DFT results

r²SCAN+rVV10 run on 3R-zinc thioindate finished: ρ_calc = 4.42 g/cm^3, energy relative to competing phases = 79 meV/atom, E_coh = 3.51 eV per atom [observed: density 4.42 g/cm³ ((III)a layered polytype)]